ReO3-type tungstia, on the lattice of ReO3
functional: PBEsol
bulk modulus: 285 GPa
experimental value: unstrained WO3 (P21/c): bulk modulus = 27 GPa

Mg3PbF8 (Cmmm)
functional: PBE
remark: doubtful
electron effective mass: 1.11 m_e